Computed values

Cr5MoW4 (space group P4/mmm, No. 123)
functional: r2SCAN
W 5d orbital occupancy per atom: 4.9
occupied W 5d band centre relative to E_F: -3.12 eV
Mo 4d orbital occupancy per atom: 5.2
occupied Mo 4d band centre relative to E_F: -2.98 eV
Cr 3d orbital occupancy per atom: 5.2
occupied Cr 3d band centre relative to E_F: -2.31 eV